We ran r2SCAN+rVV10 shifted to the HSE06 gap on Na₃InS₃ (C2/c) and found that its E_onset (direct absorption, α = 1/μm) is 3.42 eV, its calculated excess of the optical onset over the energy gap is 0.05 eV, its E_onset (direct absorption, α = 10/μm) is 4.12 eV, its 589 nm absorption coefficient due to k-conserving transitions is 0.00 per μm and its maximum theoretical PV efficiency for a 0.5-micrometer-thick absorber (direct absorption only) is 1.6 %.
We ran r2SCAN shifted to the HSE06 gap on KRuF6 (R-3m) and found that its E_onset (direct absorption, α = 1/μm) is 3.90 eV, its calculated excess of the optical onset over the energy gap is 0.00 eV, its E_onset (direct absorption, α = 10/μm) is 3.93 eV, its 589 nm absorption coefficient due to k-conserving transitions is 0.00 per μm and its maximum theoretical PV efficiency for a 0.5-micrometer-thick absorber (direct absorption only) is 0.1 %.
When PbAl₂Sb₂O₇ (R32) is calculated with r2SCAN shifted to the HSE06 gap + SOC, the E_onset (direct absorption, α = 1/μm) is 4.32 eV, the calculated excess of the optical onset over the energy gap is 0.62 eV, the E_onset (direct absorption, α = 10/μm) is 4.50 eV, the 589 nm absorption coefficient due to k-conserving transitions is 0.00 per μm and the maximum theoretical PV efficiency for a 0.5-micrometer-thick absorber (direct absorption only) is 0.0 %.
We ran r2SCAN shifted to the HSE06 gap on TlPHS₃ (C2/m) and found that its E_onset (direct absorption, α = 1/μm) is 3.54 eV, its calculated excess of the optical onset over the energy gap is 0.50 eV, its E_onset (direct absorption, α = 10/μm) is 4.20 eV, its 589 nm absorption coefficient due to k-conserving transitions is 0.00 per μm and its maximum theoretical PV efficiency for a 0.5-micrometer-thick absorber (direct absorption only) is 1.0 %.
When CsErCdSe₃ (Cmcm) is calculated with r2SCAN+rVV10 shifted to the HSE06 gap (remark: 4f levels left out), the E_onset (direct absorption, α = 1/μm) is 3.20 eV, the calculated excess of the optical onset over the energy gap is 0.06 eV, the E_onset (direct absorption, α = 10/μm) is 3.68 eV, the 589 nm absorption coefficient due to k-conserving transitions is 0.00 per μm and the maximum theoretical PV efficiency for a 0.5-micrometer-thick absorber (direct absorption only) is 2.8 %.
When Na₂SrPbBr₆ (R3) is calculated with r2SCAN+rVV10 shifted to the HSE06 gap, the E_onset (direct absorption, α = 1/μm) is 4.83 eV, the calculated excess of the optical onset over the energy gap is 0.05 eV, the E_onset (direct absorption, α = 10/μm) is 5.01 eV, the 589 nm absorption coefficient due to k-conserving transitions is 0.00 per μm and the maximum theoretical PV efficiency for a 0.5-micrometer-thick absorber (direct absorption only) is 0.0 %.
When CaCdP₂O₇ (P1̄) is calculated with r2SCAN shifted to the HSE06 gap, the E_onset (direct absorption, α = 1/μm) is 6.64 eV, the calculated excess of the optical onset over the energy gap is 0.90 eV, the E_onset (direct absorption, α = 10/μm) is 7.53 eV, the 589 nm absorption coefficient due to k-conserving transitions is 0.00 per μm and the maximum theoretical PV efficiency for a 0.5-micrometer-thick absorber (direct absorption only) is 0.0 %.
We ran r2SCAN shifted to the HSE06 gap on calcium gadolinium aluminate (I4mm) and found that its E_onset (direct absorption, α = 1/μm) is 5.57 eV, its calculated excess of the optical onset over the energy gap is 0.59 eV, its E_onset (direct absorption, α = 10/μm) is 5.97 eV, its 589 nm absorption coefficient due to k-conserving transitions is 0.00 per μm and its maximum theoretical PV efficiency for a 0.5-micrometer-thick absorber (direct absorption only) is 0.0 %.
We ran r2SCAN shifted to the HSE06 gap on Zn₂Se₃O₈ (C2/c) and found that its E_onset (direct absorption, α = 1/μm) is 5.35 eV, its calculated excess of the optical onset over the energy gap is 0.03 eV, its E_onset (direct absorption, α = 10/μm) is 5.41 eV, its 589 nm absorption coefficient due to k-conserving transitions is 0.00 per μm and its maximum theoretical PV efficiency for a 0.5-micrometer-thick absorber (direct absorption only) is 0.0 %.
When C2H4CdCl2N4 (P21/c) is calculated with r2SCAN+rVV10 shifted to the HSE06 gap, the E_onset (direct absorption, α = 1/μm) is 5.74 eV, the calculated excess of the optical onset over the energy gap is 0.07 eV, the E_onset (direct absorption, α = 10/μm) is 5.92 eV, the 589 nm absorption coefficient due to k-conserving transitions is 0.00 per μm and the maximum theoretical PV efficiency for a 0.5-micrometer-thick absorber (direct absorption only) is 0.0 %.
When Li₂InGaS₄ (I4̄) is calculated with r2SCAN shifted to the HSE06 gap, the E_onset (direct absorption, α = 1/μm) is 3.74 eV, the calculated excess of the optical onset over the energy gap is 0.06 eV, the E_onset (direct absorption, α = 10/μm) is 4.31 eV, the 589 nm absorption coefficient due to k-conserving transitions is 0.00 per μm and the maximum theoretical PV efficiency for a 0.5-micrometer-thick absorber (direct absorption only) is 0.5 %.
We ran r2SCAN shifted to the HSE06 gap + SOC on C₅H₉NO₂PbS (P2₁) and found that its E_onset (direct absorption, α = 1/μm) is 3.77 eV, its calculated excess of the optical onset over the energy gap is 0.00 eV, its E_onset (direct absorption, α = 10/μm) is 3.83 eV, its 589 nm absorption coefficient due to k-conserving transitions is 0.00 per μm and its maximum theoretical PV efficiency for a 0.5-micrometer-thick absorber (direct absorption only) is 0.3 %.
We ran r2SCAN+rVV10 shifted to the HSE06 gap on CdZrCl₆ (P3̄1m) and found that its E_onset (direct absorption, α = 1/μm) is 4.78 eV, its calculated excess of the optical onset over the energy gap is 0.22 eV, its E_onset (direct absorption, α = 10/μm) is 4.87 eV, its 589 nm absorption coefficient due to k-conserving transitions is 0.00 per μm and its maximum theoretical PV efficiency for a 0.5-micrometer-thick absorber (direct absorption only) is 0.0 %.
We ran r2SCAN+rVV10 shifted to the HSE06 gap on Ca₂ICl₃ (C2/m) and found that its E_onset (direct absorption, α = 1/μm) is 5.35 eV, its calculated excess of the optical onset over the energy gap is 0.06 eV, its E_onset (direct absorption, α = 10/μm) is 6.07 eV, its 589 nm absorption coefficient due to k-conserving transitions is 0.00 per μm and its maximum theoretical PV efficiency for a 0.5-micrometer-thick absorber (direct absorption only) is 0.0 %.
We ran r2SCAN+rVV10 shifted to the HSE06 gap on FrCl₃ (Pnma) and found that its E_onset (direct absorption, α = 1/μm) is 3.92 eV, its calculated excess of the optical onset over the energy gap is 0.10 eV, its E_onset (direct absorption, α = 10/μm) is 4.65 eV, its 589 nm absorption coefficient due to k-conserving transitions is 0.00 per μm and its maximum theoretical PV efficiency for a 0.5-micrometer-thick absorber (direct absorption only) is 0.1 %.
We ran r2SCAN shifted to the HSE06 gap on Mg2VO3(PO4) (Cm) and found that its E_onset (direct absorption, α = 1/μm) is 4.71 eV, its calculated excess of the optical onset over the energy gap is 0.05 eV, its E_onset (direct absorption, α = 10/μm) is 4.81 eV, its 589 nm absorption coefficient due to k-conserving transitions is 0.00 per μm and its maximum theoretical PV efficiency for a 0.5-micrometer-thick absorber (direct absorption only) is 0.0 %.